Relaxed structures from a DFT study of these cases:
- a Si vacancy with added H near the interface of SiO2 on the polar faces of 4H-SiC
- a Si vacancy near the interface of SiO2 on the polar faces of 4H-SiC

They can include metastable forms and reference structures, such as a clean host or a free molecule. Learned potentials proposed many of the starting structures, and made any amorphous part.

A periodic cell (C91H9O63Si119, net moment 1 μB), relaxed in r2SCAN:
282
Lattice="11.0972 0 0 -0.4268 11.089 0 -0.8096 0.6209 25.9901" pbc="T T T"
C 4.062 4.617 0.491
C 4.935 1.611 0.616
C 3.173 7.617 0.631
C 7.952 1.034 0.72
C 1.877 2.37 0.743
C 0.965 5.289 0.712
C 6.154 6.851 0.697
C 8.268 9.02 0.689
C 2.311 10.548 0.743
C 10.844 0.1 0.754
C 10.001 3.041 0.772
C 7.025 3.878 0.773
C 9.178 6.055 0.803
C 0.177 8.278 0.793
C 5.299 9.801 0.768
Si 3.624 2.879 1.205
Si 2.751 5.841 1.15
Si 6.584 2.161 1.333
Si 5.731 5.119 1.285
Si 7.846 7.315 1.34
Si 4.874 8.074 1.326
Si 1.89 8.808 1.33
Si 7.025 10.312 1.252
Si 4.027 11.03 1.341
Si 1.451 0.648 1.362
Si 0.595 3.566 1.366
Si 8.728 4.306 1.379
Si -0.232 6.576 1.423
Si 9.973 9.49 1.363
Si 9.625 1.354 1.478
C 3.607 2.883 3.144
C 2.737 5.83 3.113
C 1.454 0.657 3.248
C 6.579 2.139 3.225
C 0.603 3.596 3.249
C 5.714 5.1 3.188
C 7.863 7.308 3.226
C 4.866 8.061 3.212
C 1.89 8.794 3.223
C 9.986 9.509 3.249
C 7.02 10.301 3.18
C 4.021 11.024 3.227
C 9.586 1.376 3.317
C 8.721 4.345 3.255
C -0.235 6.56 3.279
Si 6.154 0.417 3.847
Si 3.169 1.166 3.841
Si 5.292 3.374 3.828
Si 2.326 4.112 3.804
Si 7.423 5.584 3.845
Si 4.432 6.329 3.812
Si 1.482 7.061 3.839
Si 6.577 8.561 3.826
Si 0.194 1.884 3.907
Si 8.282 2.621 3.878
Si 10.43 4.832 3.881
Si 9.567 7.794 3.879
Si 3.59 9.296 3.852
Si 0.602 10.016 3.868
Si 8.71 10.74 3.885
C 6.147 0.405 5.745
C 3.161 1.161 5.75
C 5.289 3.369 5.733
C 2.321 4.112 5.722
C 7.42 5.585 5.74
C 4.43 6.332 5.719
C 1.47 7.063 5.74
C 6.569 8.555 5.729
C 0.179 1.887 5.786
C 8.276 2.621 5.762
C 10.422 4.839 5.763
C 9.563 7.797 5.765
C 3.583 9.294 5.751
C 0.597 10.021 5.767
C 8.702 10.744 5.771
Si 1.458 0.658 6.398
Si 9.558 1.385 6.378
Si 6.562 2.127 6.367
Si 3.588 2.881 6.377
Si 0.618 3.618 6.376
Si 8.707 4.35 6.366
Si 5.705 5.099 6.35
Si 2.737 5.83 6.371
Si -0.239 6.568 6.368
Si 7.844 7.316 6.358
Si 4.86 8.056 6.359
Si 1.881 8.789 6.381
Si 9.987 9.521 6.395
Si 6.993 10.267 6.386
Si 4.012 11.016 6.38
C 8.704 4.349 8.246
C 5.694 5.102 8.235
C -0.244 6.575 8.249
C 7.833 7.324 8.237
C 1.447 0.663 8.293
C 9.552 1.383 8.253
C 6.551 2.12 8.252
C 3.582 2.877 8.28
C 0.615 3.621 8.259
C 2.724 5.83 8.271
C 4.852 8.057 8.256
C 1.869 8.792 8.274
C 9.979 9.528 8.284
C 6.986 10.272 8.282
C 4.002 11.014 8.279
Si 6.965 3.852 8.832
Si 9.134 6.104 8.834
Si 7.849 0.913 8.905
Si 4.851 1.645 8.935
Si 1.879 2.393 8.928
Si 10.012 3.096 8.855
Si 4 4.6 8.914
Si 1.018 5.339 8.919
Si 6.132 6.821 8.879
Si 3.146 7.554 8.899
Si 0.162 8.293 8.912
Si 8.265 9.037 8.909
Si 5.276 9.779 8.91
Si 2.3 10.515 8.917
Si -0.695 11.255 8.918
C 10.019 3.083 10.718
C 6.949 3.848 10.681
C 9.121 6.114 10.686
C 7.847 0.932 10.813
C 1.869 2.404 10.836
C 3.995 4.605 10.823
C 1.003 5.341 10.838
C 6.119 6.823 10.77
C 3.126 7.558 10.794
C 0.143 8.292 10.808
C 8.252 9.036 10.812
C 5.268 9.782 10.815
C 2.29 10.519 10.808
C -0.708 11.262 10.816
C 4.843 1.646 10.864
Si 8.696 4.345 11.114
Si 1.433 0.67 11.425
Si 6.566 2.166 11.447
Si 5.727 5.09 11.388
Si -0.309 6.563 11.442
Si 7.828 7.286 11.4
Si 4.843 8.054 11.42
Si 1.849 8.798 11.431
Si 9.962 9.537 11.44
Si 6.973 10.278 11.427
Si 9.551 1.418 11.479
Si 3.561 2.897 11.509
Si 0.565 3.617 11.479
Si 2.718 5.841 11.468
Si 3.984 10.996 11.486
C 8.717 4.309 12.837
C 1.436 0.668 13.279
C 5.784 5.067 13.26
C 7.88 7.184 13.274
C 4.635 7.988 13.271
C 1.816 8.795 13.302
C 9.958 9.54 13.32
C 7.019 10.54 13.261
C 6.585 2.198 13.359
C 0.531 3.621 13.433
C 2.734 5.852 13.371
C -0.348 6.543 13.358
C 3.978 10.982 13.407
C 9.557 1.441 13.463
C 3.545 2.915 13.469
H 7.083 7.81 13.706
Si 7.604 5.392 13.815
Si 8.323 2.862 13.908
Si 10.155 4.784 13.885
Si 4.531 6.279 13.945
Si 1.374 7.073 13.936
Si 9.488 7.816 13.942
Si 0.565 10.045 13.922
Si 6.093 0.471 14.002
Si 3.121 1.144 13.978
Si 0.201 1.867 14.027
Si 5.304 3.414 13.973
Si 8.691 10.758 14.024
Si 2.214 4.189 14.074
Si 3.5 9.236 14.058
C 8.673 4.379 15.166
H 1.238 7.156 15.386
O 9.245 7.942 15.537
O 6.019 0.589 15.594
O 2.941 1.011 15.602
O 5.506 3.635 15.585
O 4.815 6.162 15.553
O 0.632 10.211 15.559
O 8.615 10.491 15.628
O 0.431 1.654 15.677
O 1.997 4.476 15.687
O 3.301 8.959 15.651
Si 1.528 0.53 16.265
H 8.64 4.423 16.25
Si 8.408 9.053 16.427
Si 5.214 4.919 16.542
O 6.872 8.691 16.658
H 10.428 1.757 17.085
Si 2.429 5.138 17.125
O 2.494 6.748 17.086
Si 3.17 8.24 17.137
Si 6.277 0.942 17.152
O 7.502 2.001 17.272
O 3.909 4.57 17.421
O 6.329 5.252 17.648
O 4.938 1.673 17.721
O 4.657 8.164 17.687
O 1.269 11.486 17.85
O 10.039 1.517 17.936
O 9.187 9.04 17.851
O 6.219 10.683 17.899
O 2.14 9.08 18.059
Si 5.945 9.062 18.221
Si 8.671 2.227 18.373
O 1.54 4.574 18.351
O 8.887 3.835 18.514
O 9.146 6.514 18.72
Si 8.632 8.038 19.009
Si 1.602 10.312 18.965
O 7.033 8.163 19.099
Si 4.631 2.279 19.197
Si 5.966 5.107 19.27
O 3.052 2.609 19.356
O 5.494 3.587 19.536
Si 8.827 5.128 19.489
Si 1.932 3.709 19.684
H 4.962 6.073 19.7
O 5.074 9.546 19.658
O 8.213 1.536 19.767
O 0.227 10.059 19.765
O 7.339 5.278 20.106
O 2.71 10.644 20.097
O 5.122 1.154 20.232
O 0.579 3 20.225
O 9.275 8.518 20.405
Si 4.319 10.671 20.46
O 9.871 4.89 20.696
O 2.46 4.694 20.89
Si -0.879 9.726 20.888
Si 8.722 1.189 21.256
Si -0.464 3.608 21.32
O 9.304 11.005 21.286
O 9.582 2.479 21.753
O 1.071 6.728 21.787
O 4.728 10.542 22.05
O 7.422 0.959 22.215
Si 1.674 5.273 22.186
O -0.133 9.113 22.203
O 0.456 4.225 22.531
Si 0.216 7.665 22.792
Si 5.666 11.477 22.977
O 9.972 6.825 23.211
O 2.566 5.51 23.518
O 5.163 1.477 23.726
O 8.822 4.464 24.09
O 1.151 7.872 24.11
O 4.169 3.679 24.218
O 9.743 2.026 24.323
O 5.107 5.978 24.317
O 3.944 8.175 24.274
O 6.685 8.237 24.281
O 2.387 10.106 24.326
O 8.722 10.356 24.333
O 6.177 10.66 24.279
O -0.004 11.248 24.326
O 2.61 1.588 24.361
Si 9.588 5.879 24.453
Si 3.711 5.152 24.596
Si 4.094 2.166 24.696
Si 5.329 7.505 24.814
Si 2.452 8.553 24.771
Si 7.315 9.669 24.817
Si 1.498 11.315 24.884
Si 9.627 11.619 24.875
Si 8.775 3.123 25.028
O 7.407 2.156 25.313
O -0.105 5.642 25.282
O 8.55 6.76 25.352
H 0.981 2.999 25.638
H 6.247 4.488 25.669
H -0.653 8.851 25.688
H 4.463 10.432 25.665

A periodic cell (C91H9O63Si119, charge -1, net moment 2 μB), relaxed in r2SCAN:
282
Lattice="11.0972 0 0 -0.4268 11.089 0 -0.8096 0.6209 25.9901" pbc="T T T"
C 4.061 4.618 0.494
C 4.934 1.612 0.618
C 3.171 7.617 0.633
C 7.951 1.035 0.724
C 1.876 2.37 0.745
C 0.964 5.29 0.717
C 6.152 6.852 0.699
C 8.266 9.021 0.691
C 2.31 10.549 0.746
C 10.842 0.102 0.756
C 10 3.043 0.774
C 7.024 3.88 0.775
C 9.175 6.058 0.807
C 0.174 8.279 0.795
C 5.298 9.802 0.77
Si 3.623 2.879 1.209
Si 2.749 5.84 1.156
Si 6.585 2.163 1.338
Si 5.73 5.119 1.29
Si 7.845 7.314 1.343
Si 4.873 8.075 1.33
Si 1.888 8.808 1.334
Si 7.024 10.313 1.257
Si 4.027 11.03 1.345
Si 1.45 0.65 1.367
Si 0.595 3.568 1.37
Si 8.728 4.308 1.383
Si -0.234 6.575 1.426
Si 9.972 9.49 1.367
Si 9.623 1.356 1.482
C 3.606 2.884 3.146
C 2.735 5.831 3.115
C 1.452 0.658 3.249
C 6.577 2.14 3.227
C 5.713 5.101 3.19
C 7.861 7.31 3.227
C 4.864 8.063 3.213
C 1.888 8.795 3.224
C 7.018 10.303 3.182
C 4.019 11.025 3.228
C 9.585 1.378 3.319
C 0.602 3.597 3.251
C 8.72 4.346 3.256
C -0.237 6.561 3.28
C 9.983 9.511 3.25
Si 3.168 1.167 3.846
Si 5.291 3.375 3.833
Si 2.325 4.112 3.809
Si 7.422 5.585 3.849
Si 4.431 6.33 3.816
Si 1.48 7.061 3.843
Si 6.576 8.562 3.831
Si 6.153 0.418 3.852
Si 0.193 1.885 3.912
Si 8.281 2.622 3.882
Si 10.429 4.833 3.885
Si 9.566 7.794 3.883
Si 3.589 9.297 3.857
Si 0.601 10.017 3.873
Si 8.709 10.741 3.89
C 6.146 0.406 5.746
C 5.288 3.37 5.734
C 2.319 4.113 5.723
C 7.419 5.586 5.74
C 4.428 6.333 5.72
C 1.469 7.064 5.74
C 6.567 8.556 5.73
C 3.159 1.163 5.751
C 0.178 1.888 5.787
C 8.274 2.621 5.763
C 10.421 4.84 5.764
C 9.562 7.798 5.766
C 3.581 9.295 5.751
C 0.595 10.021 5.768
C 8.701 10.745 5.772
Si 1.456 0.659 6.403
Si 9.556 1.386 6.384
Si 6.56 2.128 6.372
Si 3.587 2.882 6.382
Si 0.616 3.619 6.381
Si 8.705 4.351 6.371
Si 5.703 5.101 6.355
Si 2.735 5.832 6.377
Si -0.24 6.569 6.373
Si 7.841 7.318 6.362
Si 4.858 8.058 6.365
Si 1.879 8.79 6.386
Si 9.985 9.523 6.4
Si 6.991 10.268 6.392
Si 4.011 11.017 6.385
C 8.703 4.349 8.246
C 5.694 5.103 8.235
C -0.244 6.575 8.249
C 7.832 7.325 8.236
C 1.446 0.662 8.294
C 9.55 1.383 8.255
C 6.55 2.121 8.252
C 3.581 2.878 8.281
C 0.614 3.622 8.26
C 2.723 5.83 8.272
C 4.851 8.057 8.256
C 1.868 8.792 8.274
C 9.978 9.528 8.284
C 6.985 10.273 8.282
C 4.002 11.014 8.28
Si 6.963 3.853 8.835
Si 9.131 6.106 8.836
Si 7.846 0.914 8.912
Si 4.851 1.645 8.939
Si 1.877 2.394 8.932
Si 10.01 3.096 8.859
Si 3.999 4.602 8.918
Si 1.016 5.341 8.923
Si 6.13 6.823 8.882
Si 3.145 7.557 8.905
Si 0.16 8.294 8.915
Si 8.263 9.038 8.913
Si 5.276 9.779 8.916
Si 2.299 10.515 8.921
Si -0.698 11.255 8.922
C 10.019 3.082 10.719
C 6.95 3.847 10.682
C 9.123 6.111 10.684
C 7.846 0.925 10.813
C 1.869 2.402 10.837
C 3.996 4.604 10.822
C 1.004 5.34 10.838
C 6.121 6.823 10.769
C 3.13 7.557 10.795
C 0.144 8.291 10.808
C 8.252 9.035 10.81
C 5.269 9.78 10.815
C 2.29 10.517 10.808
C -0.708 11.259 10.817
C 4.844 1.646 10.863
Si 8.698 4.344 11.114
Si 1.433 0.666 11.426
Si 6.571 2.164 11.449
Si 5.731 5.09 11.388
Si -0.309 6.561 11.44
Si 7.83 7.285 11.397
Si 4.845 8.051 11.428
Si 1.85 8.792 11.432
Si 9.962 9.531 11.44
Si 6.977 10.275 11.439
Si 9.55 1.413 11.48
Si 3.564 2.895 11.507
Si 0.566 3.615 11.478
Si 2.72 5.84 11.468
Si 3.988 10.993 11.486
C 8.715 4.308 12.836
C 1.435 0.667 13.279
C 5.778 5.074 13.259
C 7.88 7.184 13.27
C 4.652 7.992 13.276
C 1.814 8.796 13.304
C 9.954 9.542 13.319
C 7.015 10.505 13.272
C 6.579 2.198 13.361
C 0.531 3.619 13.435
C 2.733 5.849 13.372
C -0.35 6.543 13.356
C 3.981 10.982 13.404
C 9.556 1.437 13.467
C 3.545 2.914 13.466
H 7.08 7.816 13.686
Si 7.6 5.394 13.807
Si 8.322 2.859 13.899
Si 10.153 4.783 13.88
Si 4.529 6.287 13.933
Si 1.373 7.072 13.929
Si 9.487 7.817 13.933
Si 0.562 10.038 13.914
Si 6.109 0.468 13.986
Si 3.125 1.14 13.97
Si 0.196 1.866 14.022
Si 5.31 3.417 13.96
Si 3.503 9.227 14.041
Si 8.682 10.755 14.011
Si 2.215 4.188 14.066
C 8.671 4.38 15.161
H 1.239 7.152 15.381
O 4.809 6.162 15.549
O 9.242 7.941 15.533
O 6.022 0.582 15.586
O 2.942 1.012 15.598
O 5.502 3.633 15.58
O 3.307 8.96 15.645
O 0.634 10.207 15.556
O 8.621 10.495 15.626
O 0.428 1.651 15.677
O 2.004 4.471 15.686
H 8.637 4.425 16.245
Si 1.529 0.527 16.252
Si 8.415 9.058 16.418
Si 5.214 4.919 16.527
O 6.88 8.697 16.67
Si 6.273 0.939 17.137
H 10.416 1.722 17.066
Si 2.437 5.139 17.116
O 2.5 6.749 17.088
Si 3.177 8.241 17.123
O 7.494 2.003 17.273
O 3.916 4.573 17.424
O 6.332 5.251 17.637
O 4.934 1.67 17.715
O 4.66 8.169 17.69
O 9.195 9.039 17.846
O 1.27 11.485 17.842
O 10.035 1.511 17.93
O 6.215 10.689 17.903
O 2.147 9.077 18.056
Si 5.954 9.064 18.214
O 1.548 4.579 18.348
Si 8.669 2.222 18.366
O 8.891 3.83 18.517
O 9.15 6.51 18.717
Si 8.637 8.038 19
Si 1.609 10.312 18.953
O 7.04 8.166 19.103
Si 4.634 2.278 19.188
Si 5.965 5.106 19.254
O 3.055 2.611 19.358
O 5.497 3.586 19.529
Si 8.825 5.126 19.484
Si 1.936 3.713 19.678
H 4.962 6.071 19.689
O 5.086 9.545 19.664
O 8.217 1.536 19.765
O 0.237 10.061 19.765
O 7.336 5.278 20.098
O 2.717 10.647 20.087
O 5.127 1.157 20.228
O 0.581 3.006 20.22
O 9.288 8.512 20.398
Si 4.325 10.674 20.453
O 9.864 4.887 20.698
O 2.461 4.695 20.891
Si -0.872 9.723 20.881
Si 8.725 1.185 21.252
Si -0.463 3.607 21.315
O 9.305 10.998 21.281
O 9.59 2.472 21.751
O 1.07 6.726 21.788
O 4.726 10.549 22.048
O 7.425 0.96 22.214
Si 1.675 5.271 22.186
O -0.132 9.112 22.201
O 0.457 4.223 22.528
Si 0.215 7.664 22.794
Si 5.667 11.481 22.976
O 9.972 6.825 23.214
O 2.565 5.508 23.519
O 5.165 1.483 23.726
O 8.823 4.465 24.091
O 1.151 7.871 24.11
O 4.166 3.68 24.22
O 9.743 2.028 24.326
O 5.103 5.981 24.317
O 3.941 8.176 24.276
O 6.679 8.242 24.282
O 2.381 10.105 24.328
O 8.72 10.36 24.335
O 6.177 10.663 24.278
O -0.005 11.253 24.328
O 2.613 1.586 24.361
Si 9.587 5.881 24.459
Si 3.709 5.153 24.602
Si 4.095 2.167 24.701
Si 5.326 7.507 24.819
Si 2.449 8.554 24.777
Si 7.313 9.672 24.821
Si 1.496 11.316 24.89
Si 9.626 11.622 24.881
Si 8.775 3.125 25.033
O 7.406 2.159 25.314
O -0.106 5.641 25.282
O 8.545 6.76 25.351
H 0.98 3.001 25.64
H 6.245 4.49 25.671
H -0.656 8.853 25.69
H 4.461 10.433 25.667

A periodic cell (C91H9O63Si119, charge -1, net moment 2 μB), relaxed in r2SCAN:
282
Lattice="11.0972 0 0 -0.4268 11.089 0 -0.8096 0.6209 25.9901" pbc="T T T"
C 4.061 4.619 0.493
C 4.934 1.613 0.617
C 3.17 7.618 0.632
C 7.95 1.035 0.723
C 1.876 2.371 0.745
C 0.964 5.291 0.716
C 6.151 6.853 0.698
C 8.266 9.022 0.689
C 2.309 10.55 0.745
C 10.842 0.102 0.755
C 10 3.043 0.773
C 7.023 3.88 0.774
C 9.175 6.058 0.806
C 0.174 8.28 0.794
C 5.298 9.803 0.769
Si 3.622 2.88 1.209
Si 2.748 5.841 1.155
Si 6.585 2.163 1.337
Si 5.73 5.12 1.289
Si 7.845 7.315 1.342
Si 4.872 8.075 1.329
Si 1.887 8.809 1.333
Si 7.024 10.313 1.256
Si 4.026 11.031 1.345
Si 1.45 0.65 1.366
Si 0.594 3.568 1.369
Si 8.727 4.309 1.382
Si -0.234 6.575 1.424
Si 9.972 9.49 1.366
Si 9.623 1.356 1.48
C 3.606 2.884 3.145
C 2.735 5.831 3.114
C 1.452 0.658 3.249
C 6.577 2.141 3.226
C 5.712 5.101 3.189
C 7.861 7.31 3.226
C 4.864 8.063 3.212
C 1.888 8.796 3.223
C 9.983 9.511 3.249
C 7.018 10.303 3.181
C 4.019 11.025 3.228
C 9.585 1.378 3.318
C 0.602 3.597 3.25
C 8.72 4.346 3.255
C -0.237 6.561 3.279
Si 3.167 1.167 3.845
Si 5.291 3.375 3.833
Si 2.324 4.112 3.808
Si 7.421 5.585 3.848
Si 4.431 6.331 3.815
Si 1.48 7.061 3.842
Si 6.576 8.562 3.83
Si 6.153 0.419 3.852
Si 0.192 1.885 3.911
Si 8.28 2.622 3.881
Si 10.429 4.833 3.884
Si 9.566 7.795 3.881
Si 3.588 9.297 3.856
Si 0.6 10.017 3.872
Si 8.709 10.741 3.889
C 6.145 0.407 5.745
C 5.288 3.369 5.734
C 2.319 4.113 5.722
C 7.419 5.586 5.739
C 4.428 6.333 5.719
C 1.469 7.064 5.738
C 6.567 8.556 5.729
C 3.159 1.163 5.75
C 0.176 1.888 5.787
C 8.273 2.621 5.762
C 10.42 4.84 5.763
C 9.562 7.798 5.764
C 3.581 9.295 5.75
C 0.595 10.022 5.767
C 8.7 10.745 5.771
Si 1.455 0.659 6.402
Si 9.555 1.385 6.385
Si 6.561 2.127 6.373
Si 3.587 2.882 6.381
Si 0.615 3.619 6.38
Si 8.704 4.35 6.369
Si 5.703 5.1 6.353
Si 2.735 5.832 6.375
Si -0.24 6.57 6.37
Si 7.841 7.318 6.36
Si 4.857 8.058 6.364
Si 1.879 8.79 6.385
Si 9.984 9.523 6.399
Si 6.991 10.269 6.392
Si 4.01 11.017 6.385
C 8.703 4.347 8.243
C 5.694 5.102 8.233
C -0.242 6.576 8.245
C 7.832 7.325 8.234
C 1.445 0.663 8.293
C 9.548 1.382 8.257
C 6.551 2.119 8.254
C 3.581 2.878 8.28
C 0.613 3.621 8.259
C 2.723 5.83 8.271
C 4.85 8.058 8.255
C 1.867 8.792 8.273
C 9.977 9.527 8.284
C 6.984 10.273 8.281
C 4.001 11.015 8.279
Si 6.962 3.852 8.834
Si 9.133 6.104 8.827
Si 7.844 0.911 8.92
Si 4.85 1.645 8.938
Si 1.877 2.394 8.931
Si 10.009 3.096 8.858
Si 3.999 4.602 8.917
Si 1.017 5.34 8.922
Si 6.129 6.823 8.879
Si 3.144 7.557 8.904
Si 0.159 8.294 8.914
Si 8.262 9.04 8.912
Si 5.276 9.78 8.917
Si 2.298 10.516 8.919
Si -0.698 11.255 8.922
C 10.018 3.08 10.719
C 6.95 3.847 10.681
C 9.128 6.106 10.671
C 7.843 0.917 10.825
C 1.869 2.402 10.836
C 3.996 4.605 10.822
C 1.005 5.339 10.838
C 6.118 6.823 10.766
C 3.13 7.558 10.794
C 0.143 8.29 10.807
C 8.249 9.038 10.809
C 5.27 9.782 10.816
C 2.289 10.518 10.806
C -0.709 11.258 10.816
C 4.843 1.646 10.862
Si 8.698 4.345 11.111
Si 1.432 0.666 11.425
Si 6.571 2.164 11.448
Si 5.732 5.09 11.387
Si -0.308 6.56 11.439
Si 7.828 7.288 11.38
Si 4.845 8.054 11.427
Si 1.849 8.793 11.431
Si 9.96 9.529 11.439
Si 9.548 1.411 11.48
Si 3.564 2.896 11.506
Si 0.566 3.614 11.478
Si 2.722 5.841 11.468
Si 6.975 10.278 11.456
Si 3.986 10.993 11.485
C 8.721 4.296 12.834
C 7.99 7.09 13.207
C 1.433 0.669 13.278
C 5.778 5.072 13.258
C 4.652 7.996 13.275
C 1.812 8.8 13.302
C 9.95 9.547 13.318
C 6.975 10.365 13.331
C 6.58 2.192 13.36
C 0.531 3.618 13.434
C 2.74 5.851 13.372
C -0.34 6.541 13.358
C 3.983 10.986 13.403
C 9.549 1.428 13.466
C 3.546 2.915 13.465
H 6.705 9.369 13.718
Si 7.594 5.383 13.814
Si 8.321 2.85 13.898
Si 10.154 4.782 13.88
Si 4.538 6.291 13.935
Si 1.382 7.074 13.93
Si 9.492 7.826 13.937
Si 0.559 10.04 13.912
Si 6.12 0.47 13.978
Si 3.125 1.141 13.969
Si 0.191 1.863 14.019
Si 5.312 3.413 13.958
Si 3.499 9.231 14.039
Si 8.669 10.758 14.007
Si 2.216 4.189 14.065
C 8.67 4.373 15.159
H 1.244 7.157 15.381
O 9.224 7.945 15.531
O 6.028 0.584 15.581
O 2.94 1.013 15.597
O 5.506 3.634 15.578
O 4.812 6.163 15.551
O 3.306 8.959 15.643
O 0.632 10.207 15.554
O 8.624 10.503 15.625
O 0.424 1.65 15.675
O 2.002 4.474 15.685
H 8.635 4.417 16.244
Si 1.526 0.528 16.25
Si 8.409 9.069 16.418
Si 5.215 4.918 16.527
O 6.874 8.713 16.67
Si 6.271 0.944 17.133
H 10.418 1.732 17.067
Si 2.437 5.14 17.115
O 2.5 6.749 17.09
Si 3.175 8.243 17.122
O 7.494 2.006 17.272
O 3.916 4.571 17.421
O 6.331 5.25 17.638
O 4.933 1.679 17.709
O 4.657 8.173 17.69
O 9.192 9.042 17.844
O 1.267 11.486 17.84
O 10.036 1.516 17.93
O 6.204 10.697 17.908
O 2.143 9.079 18.054
Si 5.95 9.069 18.215
O 1.547 4.58 18.347
Si 8.668 2.225 18.364
O 8.89 3.833 18.514
O 9.147 6.513 18.716
Si 8.635 8.041 18.998
Si 1.606 10.314 18.951
O 7.038 8.169 19.101
Si 4.632 2.28 19.184
Si 5.965 5.107 19.255
O 3.054 2.611 19.357
O 5.494 3.588 19.531
Si 8.824 5.129 19.483
Si 1.935 3.714 19.677
H 4.962 6.074 19.688
O 5.084 9.544 19.668
O 8.217 1.539 19.764
O 0.235 10.063 19.765
O 7.336 5.279 20.098
O 2.715 10.649 20.085
O 5.126 1.158 20.222
O 0.58 3.006 20.219
O 9.286 8.515 20.396
Si 4.323 10.675 20.452
O 9.864 4.89 20.696
O 2.461 4.696 20.889
Si -0.874 9.725 20.88
Si 8.724 1.188 21.251
Si -0.464 3.609 21.313
O 9.303 11.001 21.28
O 9.588 2.475 21.75
O 1.069 6.728 21.787
O 4.722 10.554 22.047
O 7.424 0.962 22.212
Si 1.674 5.273 22.184
O -0.134 9.113 22.2
O 0.456 4.225 22.526
Si 0.214 7.665 22.792
Si 5.666 11.483 22.975
O 9.971 6.825 23.213
O 2.565 5.51 23.518
O 5.166 1.485 23.727
O 8.823 4.465 24.09
O 1.15 7.873 24.109
O 4.164 3.681 24.218
O 9.743 2.028 24.324
O 5.103 5.981 24.316
O 3.941 8.177 24.275
O 6.679 8.242 24.281
O 2.382 10.106 24.327
O 8.719 10.36 24.334
O 6.176 10.664 24.275
O -0.005 11.252 24.327
O 2.612 1.586 24.36
Si 9.587 5.881 24.458
Si 3.708 5.154 24.601
Si 4.094 2.168 24.7
Si 5.325 7.508 24.818
Si 2.449 8.554 24.776
Si 7.312 9.673 24.82
Si 1.496 11.316 24.888
Si 9.625 11.622 24.88
Si 8.775 3.125 25.032
O 7.407 2.159 25.313
O -0.106 5.641 25.281
O 8.544 6.76 25.349
H 0.98 3.001 25.64
H 6.245 4.49 25.67
H -0.657 8.854 25.689
H 4.461 10.434 25.666
